r2SCAN meta-GGA predicts that LaScGa2 (P4/mmm) (+1% uniaxial strain along [001]) (remark: without LO-TO splitting) has a highest zone-center phonon frequency of 200 cm-1.
HISS gives Al2B2PAs3 (Cm) a calculated band gap of 1.50 eV.
PET-OMat-S (machine-learned potential) predicts that NbW2MoSi8 (Cmmm) has a formation energy of -0.40 eV/atom.
PET-MAD-S 1.6 (machine-learned potential) gives SnGe6Si (P3m1) a volume of 24.1 Å³/atom.
r2SCAN meta-GGA predicts that BAl3P2As2 (Pmm2) has a density of 3.260 g/cm³, a mean distance to the nearest neighbour of 2.294 Å, a lattice constant a of 3.746 Å, a lattice constant b of 3.764 Å, a lattice constant c of 10.97 Å and a mean distance from the B site to its 4 nearest neighbours of 2.178 Å.
r2SCAN meta-GGA predicts that TaNi2Al (Fm-3m) (-0.5% isotropic strain within the (001) plane) (remark: without LO-TO splitting) has a highest zone-center phonon frequency of 311 cm-1.
PBEsol+SOC gives Ti2Ta4N3 (Cm) a calculated band gap of 0.00 eV.
HSE12s gives In3BP4 (Pmm2) a calculated smallest direct gap of 1.165 eV.
HSE06 hybrid DFT gives HfPdCuSn (F-43m) (remark: without LO-TO splitting) a highest zone-center phonon frequency of 148 cm-1.
r2SCAN meta-GGA predicts that Y4NiCu3 (P4/mmm) (constrained to the Sc4NiCu3 lattice) has a mean distance to the nearest neighbour of 2.778 Å and a mean distance from the Y site to its first shell of neighbours of 2.898 Å.
DD-r2SCANH+SOC predicts that CsRb2MgBr5 (Immm) (-1.5% biaxial strain in the (100) plane) has a calculated smallest direct gap of 6.810 eV.
HSE12 gives Ba5In (P4/mmm) (+2.4% isotropic strain within the (100) plane) a lowest optical phonon at the zone centre (negative if imaginary) of 19.40 cm⁻¹.
SG4 predicts that SrPdO3 (P6322) (remark: without LO-TO splitting) has a highest zone-center phonon frequency of 608 cm-1.
r2SCAN+rVV10 predicts that MoVTe4 (P-6m2) has a density of 7.022 g/cm³, a mean distance to the nearest neighbour of 2.713 Å, a lattice constant a of 3.573 Å, a lattice constant c of 14.06 Å and a mean distance from the Te site to its 3 nearest neighbours of 2.713 Å.
OFR2 gives Hf2AlN MAX phase a calculated band gap of 0.00 eV.
r2SCAN meta-GGA predicts that cubic boron nitride (under +1.5% shear between [110] and [001]) has an energy relative to the unstrained cell of 1.929 meV/atom and a shear stress of 6.992 GPa.